| Compound | System | Method | Remark | Δ(2γ_int) per solute atom in the Rice-Wang model, solute on the Rh fracture surface (negative = embrittling) [eV] | Change in work of separation per area for cleavage that leaves the solute on rhodium [J/m²] |
|---|---|---|---|---|---|
| nitrogen at the coincidence-lattice interface of rhodium (111) with the tantalum-terminated (0001) face of WC-type TaN | one solute atom per 1.00 nm², matched at 16:13 surface cells, rotated by 13.9°, TaN strained by 1.5% and 1.5% | r2SCAN | this method missed its lab check; an idealized interface, with no sites tried inside the TaN; the host has moments that may be an artifact; the conductor would break within itself first | 0.10 | 0.02 |